{"compound": "La3Y2Sn3", "space_group": "P63/mcm", "system": "neutral native Y interstitial (Y_{i}), pure-element reservoirs, 32-atom supercell", "method": "r2SCAN+rVV10+SOC", "remark": "doubtful: it includes the strain energy of another functional's geometry", "formation energy E_f [eV]": 1.45}
{"compound": "Ge3Si", "space_group": "Pm", "system": "neutral Si vacancy (site 4 of 4), 64-atom cell, Si-rich", "method": "PET-OMAD-S (machine-learned potential)", "formation energy E_f [eV]": 2.27}
{"compound": "Rb2PtAs2", "space_group": "C2/c", "system": "neutral Li interstitial (Li_{i}), pure-element reservoirs, 30-atom supercell", "method": "DFT-r2SCAN", "formation energy E_f [eV]": 0.20}
{"compound": "Si3C2Ge", "space_group": "P-4m2", "system": "neutral Ge vacancy, 48-atom cell, from the pure elements", "method": "DFT-PBEsol", "remark": "doubtful", "formation energy E_f [eV]": -1.50}
{"compound": "Sc2MnPt9", "space_group": "P4/mmm", "system": "neutral Pt monovacancy (V_{Pt}) (site 4 of 4), pure-element reservoirs, 24-atom supercell", "method": "DFT-r2SCAN", "formation energy E_f [eV]": 1.59}
{"compound": "Nb4AuZnC2", "space_group": "P-6m2", "system": "neutral Zn monovacancy (V_{Zn}), pure-element reservoirs, 32-atom supercell", "method": "DFT-PBEsol", "formation energy E_f [eV]": 2.48}
{"compound": "ordered ZrW0.5Mo0.5S4", "space_group": "Pmm2", "system": "neutral S monovacancy (V_{S}) (next to 1 W and 2 Zr), pure-element reservoirs, 24-atom supercell", "method": "HSE06+D3(BJ)", "remark": "doubtful: it includes the strain energy of another functional's geometry", "formation energy E_f [eV]": 2.91}
{"compound": "BaPt3Cu2", "space_group": "P6/mmm", "system": "neutral Cu monovacancy (V_{Cu}), pure-element reservoirs, 36-atom supercell", "method": "r2SCAN+SOC", "remark": "doubtful: it includes the strain energy of another functional's geometry", "formation energy E_f [eV]": 0.93}
{"compound": "Mg2CdZn3S6", "space_group": "Cm", "system": "neutral Zn vacancy (site 1 of 3), 48-atom cell, from the pure elements", "method": "r2SCAN+D4", "remark": "doubtful: it includes the strain energy of another functional's geometry", "formation energy E_f [eV]": 5.01}
{"compound": "ordered Mg0.25Cd0.125Zn0.625O", "space_group": "P3m1", "system": "neutral Zn monovacancy (V_{Zn}) (site 2 of 5), pure-element reservoirs, 64-atom supercell", "method": "r2SCAN+D3(BJ)-ATM", "formation energy E_f [eV]": 6.27}
{"compound": "Ti3InN", "space_group": "Cmmm", "system": "neutral native N interstitial (N_{i}), pure-element reservoirs, 30-atom supercell", "method": "DFT-PBEsol", "formation energy E_f [eV]": -1.52}
{"compound": "MgZrPdZn", "space_group": "F-43m", "system": "neutral Zr-on-Mg antisite (Zr_{Mg}), pure-element reservoirs, 32-atom supercell", "method": "r2SCAN+SOC", "formation energy E_f [eV]": 0.61}
{"compound": "Cu2Cr3SbS8", "space_group": "R-3m", "system": "neutral S-on-Cu antisite (S_{Cu}), pure-element reservoirs, 28-atom supercell", "method": "r2SCAN+rVV10", "remark": "doubtful: it includes the strain energy of another functional's geometry", "formation energy E_f [eV]": 2.79}
{"compound": "Sc4AuSeS2", "space_group": "P2/m", "system": "neutral N interstitial (N_{i}), pure-element reservoirs, 32-atom supercell", "method": "DFT-r2SCAN", "formation energy E_f [eV]": -0.36}
{"compound": "La2AgSi2", "space_group": "P4/mbm", "system": "neutral B interstitial, 30-atom cell, from the pure elements", "method": "r2SCAN+SOC", "remark": "doubtful: it includes the strain energy of another functional's geometry", "formation energy E_f [eV]": 0.58}
{"compound": "Mn5Si", "space_group": "P-62m", "system": "neutral Si-on-Mn antisite (Si_{Mn}) (next to 9 Mn and 3 Si), 36-site supercell, μ_Mn at the Mn-rich limit", "method": "DFT-r2SCAN", "remark": "doubtful: the reference from which the result counts may be unsound", "formation energy E_f [eV]": -5.43}